With DFT-r2SCAN, we obtain for monoclinic BiZr$_8$Te$_{15}$ [C2/m] a crystal density of 6.15 g/cm^3, a formation energy ΔE$_{cp}$ relative to the most competing phases of 30 meV per atom, an E$_{coh}$ of 4.40 eV/atom and a DOS at the Fermi level of 0.20 per eV per atom.